First-principles data

When Mg₁₀AlAs [Amm2] (+2.4% uniaxial strain along [010], other dimensions held) is calculated with PBEsol (remark: doubtful), the energy relative to the unstrained structure is 2.719 meV per atom. We ran PBE on CoCu [R3̄m] and found that its DOS within ~0.2 eV of E_F is 0.921 states/eV per atom, its average v_F is 3.574 10⁵ m/s, its electron spin polarization in an energy window around E_F is -62.98 % and its largest single-site spin moment (m_max) is 1.602 μ_B.